Within DFT-r2SCAN, an In atom (with a share of the trapped electrons; neighbours O at 2.15, 2.19, 2.23, 2.36 and 2.64 Å; nearest metal In at 3.07 Å; 3.87 Å from the defect) at interstitial H (charge -1; as a hydroxyl; nearest metals Ga at 2.5 Å, Ga at 2.6 Å, In at 2.8 Å, Ga at 3.1 Å and Ga at 3.1 Å) in amorphous mixed oxide of indium, gallium and zinc in the atomic proportions 2:1:1 (remark: not checked against measurements; a learned potential made the glass; it may ionize in a larger cell; metals trap two of the electrons, and in HSE06 such forms are almost never as stable as charge +1; includes a lasting rearrangement of the glass; without the cell's charged background, about 0.2 eV higher per unit of positive charge; with the core hole its sign may differ) is found to have an In 1s binding energy shift without final-state effects, relative to the In average in the defect-free film of 0.29 eV and an initial-state ΔBE(In 1s) vs. the same atom without the defect of 0.24 eV.

Within DFT-r2SCAN, an In atom (bonded to 6 O; 3.58 Å from the defect) at an O vacancy holding one H (charge +1; as H on metal; the missing O was bonded to 1 In, 2 Ga and 1 Zn; nearest metals Zn at 2.0 Å, Ga at 2.2 Å, In at 2.3 Å, Zn at 3.3 Å and Ga at 3.4 Å) in glassy InGaZnO4 (remark: not checked against measurements; a learned potential made the glass; includes a lasting rearrangement of the glass; without the cell's charged background, about 0.2 eV higher per unit of positive charge; with the core hole its sign may differ) is found to have an In 1s binding energy shift without final-state effects, relative to the In average in the defect-free film of 0.15 eV and an initial-state ΔBE(In 1s) vs. the same atom without the defect of -0.28 eV.

Within DFT-r2SCAN, an In atom (bonded to 6 O; to 5 O without the defect; 2.89 Å from the defect) at interstitial H (charge +1; as a hydroxyl; nearest metals Ga at 2.4 Å, In at 2.6 Å, In at 2.9 Å, In at 3.1 Å and In at 3.3 Å) in amorphous mixed oxide of indium, gallium and zinc in the atomic proportions 10:1:1 (remark: not checked against measurements; a learned potential made the glass; includes a lasting rearrangement of the glass; without the cell's charged background, about 0.2 eV higher per unit of positive charge; with the core hole its sign may differ) is found to have an In 1s binding energy shift without final-state effects, relative to the In average in the defect-free film of -0.24 eV and an initial-state ΔBE(In 1s) vs. the same atom without the defect of -0.13 eV.

Within DFT-r2SCAN, an In atom (bonded to 5 O; 2.96 Å from the defect) at interstitial H (charge -1; as a hydroxyl; nearest metals Ga at 2.4 Å, In at 2.7 Å, In at 2.8 Å, Zn at 3.0 Å and In at 3.0 Å) in amorphous In-Ga-Zn oxide (In:Ga:Zn = 1:1:2) (remark: not checked against measurements; a learned potential made the glass; it may ionize in a larger cell; metals trap two of the electrons, and in HSE06 such forms are almost never as stable as charge +1; includes a lasting rearrangement of the glass; without the cell's charged background, about 0.2 eV higher per unit of positive charge; with the core hole its sign may differ) is found to have an In 1s binding energy shift without final-state effects, relative to the In average in the defect-free film of 0.22 eV and an initial-state ΔBE(In 1s) vs. the same atom without the defect of 0.35 eV.